* potassium-doped SnSe with a dopant concentration of 10^20.1 cm⁻³, annealed at 275 °C after growth at 400 °C, an anion share of 1 and a hydrogen partial pressure of 10^−2.5 bar: VASP (PBEsol with hybrid band edges) (remark: in holes, at the solubility limit) common logarithm of the doping limit per cubic centimetre 18.98
* fcc La in Fm-3m, no spin: r2SCAN enthalpy of formation 0.01 eV/atom
* Sc2In4N in Amm2: r2SCAN density 6.58 g cm⁻³, cohesive energy (E_coh) 3.71 eV/atom, density of states at the Fermi energy 0.407 per eV per atom
* tetragonal TbBe2Si2 in I4/mmm, #139: r2SCAN average volume per atom 14.8 A^3/atom
* MnIBr in P2221: r²SCAN+rVV10 density 4.20 g cm⁻³, energy relative to the most stable decomposition products 64 meV per atom, cohesive energy (E_coh) 3.08 eV/atom
* stack of Pt3In on rhenium on palladium (111) at 150 °C under a strain of +0.5%: RPBE harmonic vibrations M–CO stretching frequency of atop CO 451 cm^-1, ν(C–O) of atop CO 2044 cm^-1
* orthorhombic MgInAlO4 in Imma, #74: r²SCAN+rVV10 average volume per atom 11.1 A^3/atom
* Si: silicon with 2 Sb added and 1 Si removed, in charge state +1, structure b3d112: our DFT code (PBEsol) relative energy (starting structure = 0) 0.42 eV
* Sr2ClF3 in P-3m1: r2SCAN density 4.24 g cm⁻³, energy relative to the most stable decomposition products 63 meV per atom, cohesive energy (E_coh) 5.10 eV/atom
* cubic TaRu3C in Pm-3m, #221, (100)-oriented surface: r2SCAN surface energy γ 1.96 J m-2
* GaInSb2 strained by +1.1%: golden rule on k·p from HSE with spin-orbit coupling, exact exchange interpolated by composition radiative coefficient B 0.300 10⁻¹⁰ cm³/s
* alpha-lithium nitridoborate, (001)-oriented surface: r²SCAN+rVV10 surface energy γ 1.04 J m-2